Q: What does PBEsol give for the (100) surface plane of BaLaSi2 (barium lanthanum silicide) in Cmcm (thickness t = 4.6 Å)?
A: The work function Φ is 2.75 eV.

Task: estimate the PBEsol result for the (100) surface plane of Ru2Si (ruthenium silicide) in C2/m (thickness t = 4.9 Å).
Answer: work function Φ 4.26 eV